Crystal & Space group & Case & Theory & Remark & Result \\
\hline
triclinic La$_{3}$LuW$_{6}$O$_{24}$ & P1, triclinic & - & DFT (PBEsol) & doubtful & harmonic average of the effective mass of holes over crystal directions 4.146 m₀ \\
monoclinic WMoSiGe$_{3}$ & Cm, monoclinic & - & MACE-MPA-0 (machine-learned potential) & - & lowest ω$_{opt}$(Γ) (< 0 if imaginary) 122.6 1/cm \\
(001)-oriented cubic Zr$_{4}$CuSe$_{4}$S$_{4}$ surface & F$\bar{4}$3m, cubic & 10.4 Å film & DFT (r2SCAN) & - & mean nearest-neighbour (NN) spacing 2.493 Å; slab thickness d between the centres of the outermost atoms 8.082 Å; minimum distance between any two atoms 2.324 Å \\
Fe4CoPdNi2 & I4mm & - & DFT (PBEsol) & - & a-axis length 3.595 Å; unit-cell parameter c 14.13 Å; ρ$_{calc}$ 9.203 g/cc; mean nearest-neighbour (NN) spacing 2.480 Å; minimum distance between any two atoms 2.459 Å \\
(10$\bar{1}$0)-oriented hexagonal Cd$_{2}$ZnS$_{3}$ surface & P6$_{3}$mc, hexagonal & 3.5 Å film & HSE12 & - & calculated smallest valence-to-conduction band gap at the same k-point 3.471 eV \\
rhombohedral Ga$_{3}$Al$_{2}$PSb$_{4}$ & R3m, rhombohedral & - & DFT (PBEsol) & without LO-TO splitting & highest optical phonon frequency at Γ 341 1/cm \\
orthorhombic ScPdSi & Pnma, orthorhombic & Ge incorporated on the Si sublattice (Ge$_{\mathrm{Si}}$), 1 in 8 & SOGGA & doubtful: it includes the strain energy of another functional's geometry & energy of substitution 0.21 eV \\
rhombohedral Mg$_{2}$FeTaO$_{6}$ & R3, rhombohedral & Cl incorporated on the O sublattice (Cl$_{\mathrm{O}}$) (site 1 of 2), 4.17% Cl & hybrid DFT (HSE06) & not the ground state & calculated largest energy gap near the Fermi level 1.501 eV; calculated gap between the highest occupied and lowest unoccupied levels 0.851 eV; net magnetic moment of the simulation cell (spin only) 19 μB; maximum local spin moment 4.139 μB \\
monoclinic YFeF$_{6}$ & C2/m, monoclinic & - & DFT (r2SCAN) & - & magnetic moment 0.62 μB per atom \\
Zn5Te3Se2 & C2 & - & PET-MAD-S 1.6 (machine-learned potential) & - & K$_{0}$ 51 GPa \\
rhombohedral Ti$_{8}$C$_{5}$ & R$\bar{3}$m, rhombohedral & - & optB88-vdW & - & density of electronic states g(E) within roughly 0.4 eV on either side of the Fermi level 0.532 states/eV per atom \\
monoclinic Ba$_{4}$Ca$_{4}$ZnCd$_{3}$ & Cm, monoclinic & - & vdW-DF-C09 & doubtful: it includes the strain energy of another functional's geometry & energy relative to the composition-weighted average of BaCaZn and BaCaCd in their Cmcm forms 3.603 meV/atom \\